Calculated properties

| crystal | space group | system | functional | result | experiment |
|---|---|---|---|---|---|
| LaYGa₂O₆ | P4/mmm | at p = 3 GPa | PBEsol | a 3.811 Å; lattice constant c 7.615 Å; crystal density 6.956 g cm⁻³; average nearest-neighbor distance ⟨dNN⟩ 2.054 Å; shortest O–neighbor distance in the first coordination shell 1.880 Å; longest O–neighbour distance in the first coordination sphere 1.928 Å | - |
| ZrTa₂C₃ | P-3m1 | under uniaxial strain of +1.6% in the [0001] direction | r²SCAN | atomic volume 12 Å3/atom | - |
| YPtGa | P-62m | - | PET-OMat-S (machine-learned potential) | elastic stiffness constant C44 51.49 GPa; νH 0.353; longitudinal wave velocity of the polycrystalline aggregate 3.901 km/s; aggregate shear-wave velocity VS 1.861 km/s; ΘD (elastic) 230.1 K | - |
| τ-MnAl | P4/mmm | - | PBE | elastic stiffness constant C12 42.63 GPa; elastic stiffness constant C13 102.0 GPa; elastic stiffness constant C33 145.9 GPa; elastic stiffness constant C44 122.0 GPa; maximum local spin moment 2.369 μ_B | MnAl (τ, P4/mmm): ordered moment = 1.94 μB (for Mn) |